Task: estimate the RPBE ΔSCF on r2SCAN+rVV10 geometries result for a surface Co atom (bonded to 9 Co, and to O and C of the adsorbate; 0.1 Å above the adsorbate-free surface's top heavy atom; one of 3 alike) beside intact adsorbed W(CO)6 on clean (0001) surface of cobalt (coverage 1.19 × 10¹⁴ cm⁻²) (remark: its lab check passed, but had no case like this; at best metastable, as a reacted form is lower; about the mean of a spin-split line).
Answer: cobalt 2p3/2 core-electron binding energy shift (ΔCEBE) from the same level in the substrate -0.19 eV